Within r²SCAN+rVV10 with HSE06 band edges, monolayer WSTe stacked on monolayer Mo0.5W0.5S2 is found to have a conduction band offset (WSTe relative to Mo0.5W0.5S2) of 0.988 eV. Within r²SCAN+rVV10, I4/mcm CuAl2(110) on P-6m2 InSe(0001) (remark: this method failed a lab check: work of separation) is found to have a W_sep of 0.405 J m⁻². Within r²SCAN+rVV10 with HSE06 band edges, an OsP2(101) (Pnnm)/NaBr(100) (Fm-3m) stack is found to have a valence band offset (OsP2 relative to NaBr) of 2.41 eV and a conduction band offset (OsP2 relative to NaBr) of -1.55 eV. P42/mnm GeO2(100) on Pnma LaYO3(100) was studied in r²SCAN+rVV10 with HSE06 band edges, where its valence band offset (GeO2 relative to LaYO3) equals -0.280 eV and its conduction band offset (GeO2 relative to LaYO3) equals -2.89 eV.